DFT results

Crystal  Symmetry  System  Theory  Remark  Electron mobility μn in the solar cell [cm²/Vs]  Hole mobility μp in the solar cell [cm²/Vs]
CdGaSbTe  Pmn21  light: lamp, lifetime: 1, gap: HSE06, bands: semilocal  AMSET (on r²SCAN's bands)  -  4097.0  224.4
Ga4SnSb2Te  #121  -  AMSET (on r²SCAN's bands)  -  50054.7  448.2
KCu2NbS4  #40  light: 520, lifetime: 1, gap: HSE06, bands: semilocal, shift: -0.53  AMSET (on r²SCAN's bands)  with an input set by hand  1.9  3.5
Be2Ge2As3P  #5  -  AMSET (on r²SCAN's bands)  -  659.8  638.6
AsS5Br  #1  -  AMSET (on r²SCAN's bands)  -  10.9  10.4
alpha-ZnP2  #96  -  AMSET (on r²SCAN's bands)  -  157.8  198.3
K2SiAs2  Ibam  light: lamp, lifetime: 1, gap: HSE06, bands: semilocal, electron mobility: 500, hole mobility: 500  a device simulation on DFT inputs  with an input set by hand  500.0  500.0